Computed values

formula; space group; case; observed; theory; remark; result
NaAuF₄; No. 123; -; -; SG4; -; density of states within about 0.2 eV of the Fermi level 0.159 states/eV per atom
FeSn; No. 191; -; -; MACE-MPA-0 (machine-learned potential); -; formation energy -0.01 eV per atom
AlVO₄; No. 63; -; -; r2SCAN; doubtful; electron effective mass 2.40 electron masses
inverse spinel Mg₂TiO₄; No. 74; -1.5% (001) biaxial strain; -; PET-MAD-S 1.6 (machine-learned potential); -; "energy relative to the unstrained cell 3.330 meV/atom; mean in-plane stress, positive in tension -3.385 GPa"
V6AlGa; Amm2; -; -; LDA; -; density of states within about 0.2 eV of the Fermi level 0.772 states/eV per atom
Sc₄RhCu₂Al; No. 166; -; -; PET-OMat-S (machine-learned potential); -; "shear modulus (Hill average) 38.88 GPa; Young's modulus (Hill average) 102.5 GPa; elastic constant C11 150.2 GPa; elastic constant C12 77.97 GPa; elastic constant C13 53.85 GPa; elastic constant C33 175.4 GPa"
Ti₂W₃Ni; No. 5; at a pressure of 6 GPa; -; AM05; -; calculated band gap 0.00 eV
PtS₂; No. 166; at a pressure of 4 GPa; PtS2 (hexagonal, P-3m1) at ambient pressure: density 7.85 g/cm³ (298 K); HSE06+D3; -; "lattice constant a 3.473 Å; lattice constant c 17.13 Å; density 7.217 g/cm³; mean distance to the nearest neighbour 2.354 Å; shortest distance from Pt to its first shell of neighbours 2.354 Å; longest distance from Pt to its first shell of neighbours 2.354 Å"
GaAl₅P₄As₂; No. 8; -1% (001) biaxial strain; -; GFN1-xTB (tight binding); -; volume 21.4 Å³ per atom
Co₄RuNiAl₂; No. 65; -; -; PBEsol; -; magnetic moment 0.41 μB per atom
Ta₂NbReSe₈; No. 25; -; -; HSE06; -; density of states within about 0.4 eV of the Fermi level 0.267 states/eV per atom
Nb₃Se₄; No. 176; -; -; r2SCAN; -; "elastic constant C33 172.4 GPa; elastic constant C44 63.17 GPa; Poisson's ratio (Hill average) 0.248; longitudinal speed of sound in a polycrystal 4.679 km/s; transverse speed of sound in a polycrystal 2.710 km/s; elastic Debye temperature 319.4 K"
KSrGeO₃F; No. 187; -; -; GW (G₀W₀@PBE); -; calculated band gap 5.17 eV
LuBiC₃N₆; No. 146; -2% (0001) biaxial strain; -; PET-OMat-S (machine-learned potential); -; volume 16.2 Å³ per atom
In₄AsSb₃; No. 121; cell parameters taken from Ga₄AsSb₃; -; r2SCAN; -; calculated band gap 0.94 eV
PtAuO2; P2/m; -3% uniaxial strain along [001]; -; PBEsol; -; volume 13.9 Å³ per atom